Simulation summary

Mg2Co2Pb (space group P4/mbm) | r2SCAN (remark: doubtful; without LO-TO splitting) | top optical phonon: 283 cm-1
K2MnFeC6N6 (space group Fm-3m) | SevenNet-0 (machine-learned potential) (remark: without LO-TO splitting) | top optical phonon: 2122 cm-1
AlCu<sub>2</sub>Pt<sub>2</sub>Co (space group Fmm2) | EAM (force field) (remark: doubtful: it relaxed to a cell whose proportions differ from the given one's by over 8%; without LO-TO splitting) | top optical phonon: 367 cm-1
Tl<sub>3</sub>Pt<sub>2</sub> (space group P-3m1) | PET-OMat-S (machine-learned potential) (remark: without LO-TO splitting) | top optical phonon: 128 cm-1
BiCu<sub>3</sub>Se<sub>4</sub> (space group C2/m) | PET-OMAD-S (machine-learned potential) (remark: without LO-TO splitting) | top optical phonon: 243 cm-1
Bi<sub>2</sub>ScLiO<sub>6</sub> (space group R3) | SevenNet-0 (machine-learned potential) (remark: without LO-TO splitting) | top optical phonon: 514 cm-1
CoPdGe2Si2 (space group R-3m) | MACE-MPA-0 (machine-learned potential) (remark: without LO-TO splitting) | top optical phonon: 274 cm-1
ScAg2SbS4 (space group P2/m) | PET-MAD-S 1.6+D3(BJ) (machine-learned potential) (remark: without LO-TO splitting) | top optical phonon: 283 cm-1